First-principles data

cubic MgHfNi4 (space group F-43m, cubic) by GGA-PBEsol => density of electronic states g(E) within roughly 0.2 eV on either side of the Fermi level 0.693 states/eV per atom
Sn4HgSe5 (space group I4/mmm), on the lattice of Pb4HgSe5 by r²SCAN => density of electronic states g(E) within roughly 0.2 eV on either side of the Fermi level 0.250 states/eV per atom
monoclinic Pd4Au5 (space group C2/m, monoclinic) by r²SCAN => density of electronic states g(E) within roughly 0.2 eV on either side of the Fermi level 0.432 states/eV per atom
orthorhombic Cu2O (space group Imma, orthorhombic), -0.5% biaxial strain in the (010) plane by GGA-PBEsol => density of electronic states g(E) within roughly 0.2 eV on either side of the Fermi level 0.113 states/eV per atom, E_strain 0.297 meV atom⁻¹, half-trace of the in-plane stress tensor (compression negative) -0.438 GPa
Ag3Cu5 (space group P2/m), -1.5% biaxial strain in the (001) plane by GGA-PBEsol (remark: doubtful: the k-mesh, or the interpolation on it, may be too coarse) => density of electronic states g(E) within roughly 0.2 eV on either side of the Fermi level 0.288 states/eV per atom
rhombohedral Cu6Ge (space group R-3m, rhombohedral) by AM05 => density of electronic states g(E) within roughly 0.2 eV on either side of the Fermi level 0.286 states/eV per atom
tetragonal CaCuZn2Se4 (space group I-42m, tetragonal), +1.2% uniaxial strain along [110] by r²SCAN (remark: doubtful: the average over energy may be far from the value at the Fermi level itself, and can even change the other way) => density of electronic states g(E) within roughly 0.2 eV on either side of the Fermi level 0.968 states/eV per atom
tetragonal Co4Ni3Ga (space group I4/mmm, tetragonal) by GGA-PBEsol => density of electronic states g(E) within roughly 0.2 eV on either side of the Fermi level 1.175 states/eV per atom, spin polarization around the Fermi energy -65.56 %, maximum local spin moment 1.460 μ_B
hexagonal La2PdAs2 (space group P63/mmc, hexagonal), +3% biaxial strain in the (0001) plane, other dimensions held by GGA-PBEsol => density of electronic states g(E) within roughly 0.2 eV on either side of the Fermi level 0.170 states/eV per atom, E_strain 29.38 meV atom⁻¹, half-trace of the in-plane stress tensor (compression negative) 6.041 GPa
orthorhombic Cu2HgSnS2Te2 (space group Fmm2, orthorhombic) by GGA-PBEsol => density of electronic states g(E) within roughly 0.2 eV on either side of the Fermi level 0.118 states/eV per atom
β-Nb2C by OFR2 => density of electronic states g(E) within roughly 0.2 eV on either side of the Fermi level 0.431 states/eV per atom
Mo2Ag3Co3 (space group Amm2), +3% uniaxial strain along [010] by r²SCAN => density of electronic states g(E) within roughly 0.2 eV on either side of the Fermi level 0.609 states/eV per atom, spin polarization around the Fermi energy 24.58 %, maximum local spin moment 1.610 μ_B